Task: estimate the rigid-ion Morse (force field) result for the barium calcium titanium oxide BaCaTi2O6 (R3m, rhombohedral) (remark: doubtful).
Answer: B_0 168 GPa

Task: estimate the PBEsol+D3 result for Zn7SSe6 (Imm2, orthorhombic) (remark: doubtful: it includes the strain energy of another functional's geometry).
Answer: formation enthalpy -0.58 eV/atom